Q: What does PBEsol give for a neutral vacancy on the manganese sublattice (V_Mn) in CoIr2Mn (P4/mmm, no. 123) (32-atom supercell, referenced to the pure elements) (remark: doubtful)?
A: The formation energy E_f is 2.46 eV.

Task: estimate the OFR2 result for a neutral vacancy on the titanium sublattice (V_Ti) in Al5Ti2 (I4/mmm, no. 139) (supercell of 35 atoms, under titanium-rich conditions) (remark: doubtful: it includes the strain energy of another functional's geometry).
Answer: formation energy E_f 2.04 eV

Task: estimate the HSE06 result for a neutral carbon self-interstitial (C_i) in CoLiCs2C6N6 (Fm-3m, no. 225) (32-atom supercell, referenced to the pure elements).
Answer: formation energy E_f 7.65 eV

Task: estimate the PET-MAD-S 1.6 (machine-learned potential) result for a neutral vacancy on the phosphorus sublattice (V_P) in IrLaSiP (P4/nmm, no. 129) (32-atom supercell, referenced to the pure elements).
Answer: formation energy E_f 2.15 eV

Q: What does PBEsol give for a neutral vacancy on the iridium sublattice (V_Ir) in AlIr2TaSr (I-4m2, no. 119) (25-atom supercell, referenced to the pure elements)?
A: The formation energy E_f is 3.18 eV.

Q: What does SevenNet-0 (machine-learned potential) give for a neutral vacancy on the gallium sublattice (V_Ga) in GaAuMg2Se4 (I-42m, no. 121) (32-atom supercell, referenced to the pure elements)?
A: The formation energy E_f is 1.49 eV.

Task: estimate the r2SCAN+SOC result for a neutral ruthenium-on-tungsten antisite defect (Ru_W) in RuWNbTi (Pmmm, no. 47) (32-atom supercell, referenced to the pure elements).
Answer: formation energy E_f -1.35 eV

Task: estimate the r2SCAN result for a neutral vacancy on the gold sublattice (V_Au) (next to 3 Ca, 1 Ga and 5 Mg) in GaAu2Mg3Ca2 (Cm, no. 8) (48-atom supercell, referenced to the pure elements).
Answer: formation energy E_f 2.25 eV

Q: What does optB86b-vdW give for neutral interstitial oxygen (O_i) in AlGa2Te3 (C2/m, no. 12) (36-atom supercell, referenced to the pure elements) (remark: doubtful: it includes the strain energy of another functional's geometry)?
A: The formation energy E_f is -3.48 eV.

Q: What does r2SCAN+D3(BJ) give for neutral interstitial hydrogen (H_i) in InYSe3 (P3m1, no. 156) (35-atom supercell, referenced to the pure elements) (remark: doubtful)?
A: The formation energy E_f is 1.06 eV.

Q: What does PBEsol give for a neutral vacancy on the copper sublattice (V_Cu) (3-fold site) in Cu4LaCa2Si4 (Immm, no. 71) (33-atom supercell, referenced to the pure elements)?
A: The formation energy E_f is 1.24 eV.

Q: What does SOGGA give for a neutral vacancy on the magnesium sublattice (V_Mg) (site 2 of 2) in ordered Mg0.5Zn0.5Se (Cm, no. 8) (+0.8% biaxial strain in the (10-10) plane (cubic {211}), 32-atom supercell, referenced to the pure elements)?
A: The formation energy E_f is 4.70 eV.

Q: What does PET-OMAD-S (machine-learned potential) give for a neutral vacancy on the silver sublattice (V_Ag) (next to 12 Ag) in CuAg7 (Cmmm, no. 65) (supercell of 32 atoms, under silver-rich conditions)?
A: The formation energy E_f is 0.93 eV.

Q: What does r2SCAN+D3(BJ) give for neutral interstitial argon (Ar_i) in Bi2Ag2RbCs3 (Pm, no. 6) (32-atom supercell, referenced to the pure elements)?
A: The formation energy E_f is 0.78 eV.

Q: What does PET-MAD-S 1.6 (machine-learned potential) give for a neutral Sb-on-In antisite (site 3 of 3) in In3Al5P6Sb2 (Cm) (48-atom cell, from the pure elements)?
A: The formation energy E_f is 2.44 eV.

Q: What does PET-MAD-S 1.6 (machine-learned potential) give for a neutral vacancy on the iridium sublattice (V_Ir) (site 3 of 3) in PtIr5Hf2 (Pbam, no. 55) (32-atom supercell, referenced to the pure elements)?
A: The formation energy E_f is 2.73 eV.

Q: What does PBEsol give for a neutral silver self-interstitial (Ag_i) in InAgS2 (R3m, no. 160) (28-atom supercell, referenced to the pure elements)?
A: The formation energy E_f is 0.41 eV.

Q: What does MACE-MPA-0 (machine-learned potential) give for a neutral vacancy on the gold sublattice (V_Au) in AuCs2As (Cmcm, no. 63) (32-atom supercell, referenced to the pure elements) (remark: doubtful: it relaxed to a cell whose proportions differ from the given one's by over 8%)?
A: The formation energy E_f is 1.46 eV.

Q: What does r2SCAN give for a neutral vacancy on the silicon sublattice (V_Si) in Ag2CaGeSi (I4mm, no. 107) (25-atom supercell, referenced to the pure elements)?
A: The formation energy E_f is 1.16 eV.

Q: What does vdW-DF give for a neutral vacancy on the phosphorus sublattice (V_P) (next to 4 Al) in ordered Ga0.25Al0.75P (Amm2, no. 38) (32-atom supercell, referenced to the pure elements) (remark: doubtful: it includes the strain energy of another functional's geometry)?
A: The formation energy E_f is 4.04 eV.

Task: estimate the r2SCAN result for a neutral vacancy on the sulfur sublattice (V_S) in a sheet of ordered GaTe0.5S0.5 (48-atom supercell, referenced to the pure elements).
Answer: formation energy E_f 3.69 eV

Task: estimate the PBEsol result for a neutral vacancy on the tellurium sublattice (V_Te) (site 4 of 4) in Zn5Mg2Te7 (Imm2, no. 44) (28-atom supercell, referenced to the pure elements).
Answer: formation energy E_f 3.13 eV

Task: estimate the r2SCAN+D3(BJ) result for a neutral magnesium-on-gold antisite defect (Mg_Au) in GaAu2MgBa (I-4m2, no. 119) (25-atom supercell, referenced to the pure elements).
Answer: formation energy E_f 1.48 eV

Task: estimate the HSE06 result for neutral interstitial hydrogen (H_i) in InAu2Sr (P63/mmc, no. 194) (32-atom supercell, referenced to the pure elements) (remark: doubtful: it includes the strain energy of another functional's geometry).
Answer: formation energy E_f -0.12 eV